Calculated properties

| Crystal | System | Functional | Remark | Result |
|---|---|---|---|---|
| interfacial N dangling bond backed by two Si and one Ga, with H added, in Si3N4 on the polar faces of Al0.25Ga0.75N | interface 1, a-Si3N4 on the metal face of Al0.25Ga0.75N(0001), 1.1 Å into the Si3N4 | HSE06 | one site in one model; a metastable level; the glass itself may hold the carrier; a lower structure may be missing; the carrier is trapped on other atoms nearby; this method missed its lab check | defect transition level (+1/0) above EV of Al0.25Ga0.75N 0.77 eV |
| interstitial O near the interface of SiO2 on the polar faces of Al0.25Ga0.75N | 5.1 Å into the Al0.25Ga0.75N from interface 2, the N face, (000-1), of Al0.25Ga0.75N against SiO2, bonded to 2 Al + 2 Ga at charge +2, bonded to 3 Al at charge -2 | r²SCAN | one site in one model; not converged with the cell's size; the same calculation in HSE06 missed its lab check | defect transition level (0/-2) above EV of Al0.25Ga0.75N 2.08 eV |
| N_O near the Al2O3/Al0.25Ga0.75N(0001) interface | 4.7 Å inside the a-Al2O3 layer, measured from interface 1 with the Ga-face (0001) of Al0.25Ga0.75N, site bonded to 3 Al atoms | r²SCAN | one site in one model; one charge is only metastable; the glass itself may hold the carrier; includes a wider rearrangement of the stack; the same calculation in HSE06 missed its lab check | defect transition level (+1/0) above EV of Al0.25Ga0.75N -0.13 eV |